Calculated properties

According to BEEF-vdW, Rb2TlKH4 (Cmmm) has a reciprocal of the direction-averaged inverse hole effective mass of 1.150 m_0, a shear modulus (VRH average) of 9.65 GPa, a modulus of elasticity (Hill average) of 23.08 GPa, a VRH Poisson's ratio of 0.195 and a speed of sound (longitudinal, polycrystalline) of 2.744 km/s.

According to HISS, MgPb2SnS4 (P2/m) (-1.2% uniaxial strain along [100]) has a computed minimum direct energy gap of 0.181 eV.